First-principles data

Li2BaPbO4 (I-42m) by DD-RSH-CAM with spin-orbit coupling -> computed minimum direct energy gap less the fundamental gap with the dielectric-dependent range-separated hybrid DD-RSH-CAM 0.00 eV
Ca2VN3 (C2/c) by DD-RSH-CAM -> computed minimum direct energy gap less the fundamental gap with the dielectric-dependent range-separated hybrid DD-RSH-CAM 0.08 eV
Tl2TiO3 (Pnma) by DD-RSH-CAM with spin-orbit coupling -> computed minimum direct energy gap less the fundamental gap with the dielectric-dependent range-separated hybrid DD-RSH-CAM 0.07 eV
tetraindium triselenide (In4Se3) (Pnnm) by DD-RSH-CAM with spin-orbit coupling -> computed minimum direct energy gap less the fundamental gap with the dielectric-dependent range-separated hybrid DD-RSH-CAM 0.02 eV
MgAl2GeN4 (I-42m) by DD-RSH-CAM with spin-orbit coupling -> computed minimum direct energy gap less the fundamental gap with the dielectric-dependent range-separated hybrid DD-RSH-CAM 0.00 eV
KCuZrS3 (Cmcm) by DD-RSH-CAM with spin-orbit coupling -> computed minimum direct energy gap less the fundamental gap with the dielectric-dependent range-separated hybrid DD-RSH-CAM 0.04 eV